According to r2SCAN+rVV10//rev-vdW-DF2, the surface reaction RuCl₂(CO)₃* + AlCl₃* ⟶ RuCl(CO)₃* + AlCl₄* on the Al/Ru-terminated RuAl(110) slab (remark: this method puts whole depositions too far uphill; the slab's lower magnetic state isn't used) has a Δ_rE for separately adsorbed species of -0.19 eV.
At the r2SCAN molecular dynamics level, the recoil ejection of F from the surface of monolayer MoS₂ with an areal density of 1.4 nm⁻² of F substituted on the S sublattice (F sitting 0.27 Å below the top atom, 3-fold coordinated to substrate Mo, one run after a 5.063 eV kick straight out along the normal, lateral cell area 1.40 nm², 0 K) (remark: the fragment may still share charge with the slab where its flight was stopped) shows a F rise (t = 7.73 fs) of 0.54 Å, a F rise (t = 16.59 fs) of 1.07 Å, a F rise (t = 25.3 fs) of 1.51 Å, a F rise (t = 37.49 fs) of 2.04 Å, a F rise (t = 51.49 fs) of 2.56 Å and a F rise (t = 64.27 fs) of 3.00 Å.
According to r2SCAN + harmonic transition-state theory, one sulfur atom introduced into the amorphous WN structure (average over simulation cells, without tunneling correction) (remark: not checked against measurements; an unconverged hop may be higher; the glass itself settled at a site, which makes this unsure; a most stable site has a host atom moved to another place, and a lower one may have been missed; for H in metallic glasses such barriers are mostly above the measured ones; a learned potential made the glass; may be off by several orders of magnitude) has a decimal logarithm of diffusivity D in m²·s⁻¹ at T = 25 °C of -90.1, a decimal logarithm of diffusivity D in m²·s⁻¹ at T = 100 °C of -73.4 and a decimal logarithm of diffusivity D in m²·s⁻¹ at T = 400 °C of -43.8.
At the r2SCAN+rVV10 level, the reaction Si-O + H2S → Si-SH + H-O of one molecule with one Si-O bond in organosilicate glass (SiCOH) with CH2 as a quarter of its bridges (modelled as Si32C16O48H32) (at one 1.62 Å bond picked as typical, with the attacked Si bonded to 3 O and 1 C, and the leaving O to 2 Si at an angle of 133° to the bond, before the molecule comes) (remark: the glass is a bond-switching model) shows a net charge on the attacked Si by Bader partitioning of 3.15 e and a QTAIM charge of the leaving O atom of -1.64 e.
At the r2SCAN level, an O atom (bonded to 3 Ga at 1.83 to 1.89 Å) (the 3rd highest in coupling of 3 such) in amorphous Ga2O3 (defect-free, quenched sample 6) (remark: such values missed their lab check; a learned potential made the glass) shows a ¹⁷O C_Q of 5.99 MHz and a quadrupolar asymmetry parameter η_Q of 0.43.
According to PBEsol ΔSCF on r2SCAN geometries, the Sr–Y complex (Sr_{La}–Y_{La}) in A-type lanthanum oxide (charge -1, atom: O with 1 Y at 2.22 Å, 2 La at 2.33 to 2.42 Å and 1 Sr at 2.45 Å, 2.2 Å from the defect) (remark: such values missed their lab check) has an O 1s core-level shift relative to the same site in the perfect crystal of -0.26 eV and an O 1s core-level binding energy shift relative to the average over O sites in the perfect crystal of -0.13 eV.
At the LDA on r2SCAN+rVV10 geometries level, an antipolar Pbca HfO₂ (100) slab in vacuum (2 cation layers) (indices in the a, b, c = 10.0, 5.2, 5.0 Å setting, adsorbate-free) (remark: not checked against measurements; it may have no barrier to the lower form; only metastable) shows a specific surface energy (mean of both faces) of 2.0 J m⁻², an E_rel (reference: bulk monoclinic P21/c) of 1666.8 meV per cation and an absolute vacuum-level difference between the two surfaces of 0.00 eV.
At the HSE06 level, a Co dopant on a Sn site (Co_{Sn}) in cassiterite (tin dioxide) (charge +1, spin 1, about C2v symmetry, nucleus: Sn with 6 O at 2.04 to 2.13 Å, 3.58 Å from the atom with the most spin, mean of 2 alike) (remark: the ground state is unsure; the isotropic part lacks core polarization) shows a smallest-magnitude ¹¹⁹Sn A-tensor principal component of -6.46 MHz, a principal ¹¹⁹Sn hyperfine coupling constant of intermediate magnitude of -8.15 MHz and a largest-magnitude principal value of the ¹¹⁹Sn hyperfine tensor of -8.77 MHz.
According to r2SCAN on HSE06 geometries, the La–Mg complex (La_{Hf}–Mg_{Hf}) in HZO (space group Pc, no. 7) (polar orthorhombic phase, Hf and Zr in alternate (001) planes, charge 0, spin 1/2, about C1 symmetry, nucleus: O with 2 Zr at 2.09 to 2.10 Å, 1 O at 2.15 Å and 1 Hf at 2.58 Å, with the most spin) (remark: a lower, rearranged state exists; in a test radical the isotropic part was over 25% off the all-electron value) has a ¹⁷O hyperfine coupling (A_xx + A_yy + A_zz)/3 of -78.5 MHz and a ¹⁷O dipolar hyperfine coupling T (A∥ = a_iso + 2T) of -90.7 MHz.
According to r2SCAN on r2SCAN+rVV10 geometries, an O atom (in C3H7O; bonded to C, and to Zr of the surface) of reacted Ti(OiPr)4 (split into C9H21O3Ti (on O and Zr) and C3H7O (on Zr)) on bare, unpassivated (1̄11) surface of the monoclinic polymorph of ZrO₂ (surface coverage 0.56 nm⁻²) (remark: other products may be lower) has a net Bader charge of the oxygen atom in the ground state of -1.23 e, a q_Bader(O) with the core hole (hole charge included) of -0.73 e and a ΔN_Bader of the adsorbate (core-hole state minus ground state, overestimates charge transfer) of 0.25.
According to HSE06-D3(BJ)//r2SCAN+rVV10, the reaction C2H2(g) → C2H2* (addition to dangling bonds; one C atom bonds to each site) at two top atoms that face each other across a trough (bare Si and bare Si) on H-covered Si(110) surface, apart from the reacting sites (1.25 nm² simulation cell) (remark: r2SCAN+rVV10 missed its lab check on barriers) has an E_a from the adsorbed state of 0.08 eV, an apparent activation energy (TS relative to the separated reactants) of -0.13 eV, an E_a,rev of 2.96 eV and an energetic span δE, max(E_j − E_i) with state j after state i of 0.08 eV.
According to PBEsol on r2SCAN geometries, an extra W atom in porous OSG (SiCOH) with CH3:Si = 2:3 (for q = 0, averaged over cells with only the lowest-energy site of each counted) (remark: not checked against measurements; the glass is a bond-switching model; this method may prefer other sites) has a dissolution energy relative to bulk W of 5.42 eV and a dissolution energy with respect to a free W atom of -3.72 eV.